With PBEsol on r²SCAN+rVV10 geometries, we obtain for a ferroelectric o-phase (Pca21) Hf0.5Zr0.5O2 (001) layer between two grounded Ti-terminated TiN (111) contacts (monodomain ordered-alloy film 8 cation layers thick, rock-salt TiN strained into registry with it, atomically sharp interfaces, cubic fluorite taken as zero polarization, O added to the top interface at 1/6 per outermost cation, P_down state (away from the top electrode)) (remark: not checked against measurements; the film became distorted at an interface; the reference film became distorted at an interface; includes any change in the interface's reconstruction) an uncorrected ΔE_ox (stoichiometric → oxidised interface, vs. O2 at 0 K) of -5.16 eV per O added.